At the r²SCAN with spin–orbit coupling level, C10H8N2O4 (space group P2_1) shows a magnitude of the valence-band spin splitting of 0.00 meV and a conduction band spin-splitting energy of 1 meV.